Simulation summary

With r2SCAN, we obtain for Pd9ZnBi2 in P4/mmm an electrons per atom (filled shells, Bi 6p) of 2.9 and a band centre from the Fermi level (filled shells, Bi 6p) of -4.58 eV.

Calculations on Sr2Mg3AlSn4 in P-4m2 with r2SCAN yield an electrons per atom (filled shells, Al 3p) of 2.2, a band centre from the Fermi level (filled shells, Al 3p) of -3.95 eV, an electrons per atom (filled shells, Sn 5s) of 1.6, a band centre from the Fermi level (filled shells, Sn 5s) of -7.61 eV, an electrons per atom (filled shells, Sn 5p) of 3.8 and a band centre from the Fermi level (filled shells, Sn 5p) of -2.58 eV.

With r2SCAN, we obtain for VRhIr in Cmcm an electrons per atom (filled shells, V 3d) of 3.8, a band centre from the Fermi level (filled shells, V 3d) of -2.29 eV, an electrons per atom (filled shells, Rh 4d) of 8.2, a band centre from the Fermi level (filled shells, Rh 4d) of -3.23 eV, an electrons per atom (filled shells, Ir 5d) of 7.9 and a band centre from the Fermi level (filled shells, Ir 5d) of -3.57 eV.

With r2SCAN+rVV10, we obtain for Ba4P2Se in I4_1/amd an electrons per atom (filled shells, Ba 5p) of 6.0, a band centre from the valence band top (filled shells, Ba 5p) of -13.20 eV, an electrons per atom (filled shells, P 3p) of 5.0, a band centre from the valence band top (filled shells, P 3p) of -0.82 eV, an electrons per atom (filled shells, Se 4p) of 5.4 and a band centre from the valence band top (filled shells, Se 4p) of -2.51 eV.

Calculations on La4Cd3In in R-3m with r2SCAN yield an electrons per atom (filled shells, In 5s) of 1.3, a band centre from the Fermi level (filled shells, In 5s) of -5.30 eV, an electrons per atom (filled shells, In 5p) of 2.3 and a band centre from the Fermi level (filled shells, In 5p) of -1.29 eV.

Calculations on Ba6Au2TlI3 in C2/m with r2SCAN+rVV10 yield an electrons per atom (filled shells, Tl 6p) of 3.3, a band centre from the Fermi level (filled shells, Tl 6p) of -0.62 eV, an electrons per atom (filled shells, I 5p) of 5.7 and a band centre from the Fermi level (filled shells, I 5p) of -4.95 eV.

With r2SCAN, we obtain for Cr2Pt9Au in P4/mmm an electrons per atom (filled shells, Cr 3d) of 4.9, a band centre from the Fermi level (filled shells, Cr 3d) of -2.23 eV, an electrons per atom (filled shells, Pt 5d) of 9.0, a band centre from the Fermi level (filled shells, Pt 5d) of -3.47 eV, an electrons per atom (filled shells, Au 5d) of 9.7 and a band centre from the Fermi level (filled shells, Au 5d) of -4.44 eV.

With r2SCAN, we obtain for Rb2Cd3ZnF12 in R-3m an electrons per atom (filled shells, F 2p) of 5.7 and a band centre from the Fermi level (filled shells, F 2p) of -1.97 eV.

With r2SCAN+rVV10, we obtain for BaCu in P6_3/mmc an electrons per atom (filled shells, Ba 5p) of 6.0, a band centre from the Fermi level (filled shells, Ba 5p) of -14.26 eV, an electrons per atom (filled shells, Cu 3d) of 9.9 and a band centre from the Fermi level (filled shells, Cu 3d) of -3.00 eV.

Calculations on HfCuZn in Immm with r2SCAN yield an electrons per atom (filled shells, Hf 5d) of 3.5, a band centre from the Fermi level (filled shells, Hf 5d) of -2.32 eV, an electrons per atom (filled shells, Cu 3d) of 9.7, a band centre from the Fermi level (filled shells, Cu 3d) of -3.42 eV, an electrons per atom (filled shells, Zn 3d) of 9.9 and a band centre from the Fermi level (filled shells, Zn 3d) of -7.48 eV.

With r2SCAN, we obtain for Pd12GeBi3 in P4/mmm an electrons per atom (filled shells, Pd 4d) of 9.3, a band centre from the Fermi level (filled shells, Pd 4d) of -3.01 eV, an electrons per atom (filled shells, Ge 4s) of 1.5, a band centre from the Fermi level (filled shells, Ge 4s) of -8.98 eV, an electrons per atom (filled shells, Ge 4p) of 2.5 and a band centre from the Fermi level (filled shells, Ge 4p) of -4.70 eV.

Calculations on Ba4Sr2Ca5 in Pbam with r2SCAN yield an electrons per atom (filled shells, Ba 5p) of 6.0 and a band centre from the Fermi level (filled shells, Ba 5p) of -14.60 eV.

Calculations on ZrCu6Al6 in Immm with r2SCAN yield an electrons per atom (filled shells, Zr 4d) of 3.4, a band centre from the Fermi level (filled shells, Zr 4d) of -2.18 eV, an electrons per atom (filled shells, Cu 3d) of 9.7, a band centre from the Fermi level (filled shells, Cu 3d) of -3.87 eV, an electrons per atom (filled shells, Al 3p) of 2.5 and a band centre from the Fermi level (filled shells, Al 3p) of -3.96 eV.

Calculations on NiSnS in P2_13 with r2SCAN yield an electrons per atom (filled shells, Ni 3d) of 8.8, a band centre from the Fermi level (filled shells, Ni 3d) of -2.07 eV, an electrons per atom (filled shells, Sn 5s) of 1.6, a band centre from the Fermi level (filled shells, Sn 5s) of -6.93 eV, an electrons per atom (filled shells, Sn 5p) of 2.3 and an electrons per atom (filled shells, S 3p) of 4.6.

Calculations on Ca2NbPt3Ge4 in P-4m2 with r2SCAN yield an electrons per atom (filled shells, Ge 4p) of 3.1 and a band centre from the Fermi level (filled shells, Ge 4p) of -3.53 eV.

With r2SCAN, we obtain for Ba2CaRhO6 in Fm-3m an electrons per atom (filled shells, Ba 5p) of 5.9, a band centre from the valence band top (filled shells, Ba 5p) of -10.88 eV, an electrons per atom (filled shells, Rh 4d) of 6.4, a band centre from the valence band top (filled shells, Rh 4d) of -4.86 eV, an electrons per atom (filled shells, O 2p) of 5.1 and a band centre from the valence band top (filled shells, O 2p) of -1.93 eV.

With r2SCAN, we obtain for CeAuCd in P-62m an electrons per atom (filled shells, Cd 4d) of 9.9 and a band centre from the Fermi level (filled shells, Cd 4d) of -9.00 eV.

With r2SCAN, we obtain for LiTlTcF6 in P-31c an electrons per atom (filled shells, F 2p) of 5.6 and a band centre from the valence band top (filled shells, F 2p) of -4.14 eV.

With r2SCAN+U+rVV10, we obtain for Rb3NaFe2Cl8 in C2/m an electrons per atom (filled shells, Rb 4p) of 6.0, a band centre from the valence band top (filled shells, Rb 4p) of -10.01 eV, an electrons per atom (filled shells, Fe 3d) of 6.2, a band centre from the valence band top (filled shells, Fe 3d) of -3.60 eV, an electrons per atom (filled shells, Cl 3p) of 5.7 and a band centre from the valence band top (filled shells, Cl 3p) of -2.57 eV.

With r2SCAN, we obtain for GeNb2O6 in Cc an electrons per atom (filled shells, O 2p) of 4.8 and a band centre from the valence band top (filled shells, O 2p) of -3.61 eV.

Calculations on BaCoF5 in P2_12_12_1 with r2SCAN+U yield an electrons per atom (filled shells, Ba 5p) of 6.0, a band centre from the valence band top (filled shells, Ba 5p) of -8.95 eV, an electrons per atom (filled shells, Co 3d) of 6.6, a band centre from the valence band top (filled shells, Co 3d) of -4.23 eV, an electrons per atom (filled shells, F 2p) of 5.7 and a band centre from the valence band top (filled shells, F 2p) of -2.02 eV.

Calculations on YNiP in P-6m2 with r2SCAN yield an electrons per atom (filled shells, Y 4d) of 2.1, a band centre from the Fermi level (filled shells, Y 4d) of -2.91 eV, an electrons per atom (filled shells, Ni 3d) of 8.9, a band centre from the Fermi level (filled shells, Ni 3d) of -2.08 eV, an electrons per atom (filled shells, P 3p) of 4.0 and a band centre from the Fermi level (filled shells, P 3p) of -3.96 eV.

Calculations on Sc3NbO in Pm-3m with r2SCAN yield an electrons per atom (filled shells, Sc 3d) of 1.8, a band centre from the Fermi level (filled shells, Sc 3d) of -1.45 eV, an electrons per atom (filled shells, Nb 4d) of 4.5, a band centre from the Fermi level (filled shells, Nb 4d) of -0.89 eV, an electrons per atom (filled shells, O 2p) of 5.0 and a band centre from the Fermi level (filled shells, O 2p) of -6.19 eV.

With r2SCAN+rVV10, we obtain for C4H6O6 (tartaric acid) in P-1 an electrons per atom (filled shells, C 2p) of 2.1, a band centre from the valence band top (filled shells, C 2p) of -5.69 eV, an electrons per atom (filled shells, H 1s) of 0.5, a band centre from the valence band top (filled shells, H 1s) of -6.28 eV, an electrons per atom (filled shells, O 2p) of 4.6 and a band centre from the valence band top (filled shells, O 2p) of -3.75 eV.